Simulation summary

O interstitial in an amorphous In-Ga mixed oxide (In:Ga = 1:2 by moles of metal), charge state -1, bond lengths O–Ga 1.95 and 2.10 Å, O–In 2.28 Å; r2SCAN meta-GGA (remark: a learned potential made the glass); net atomic charge of that O from Bader analysis -0.87 e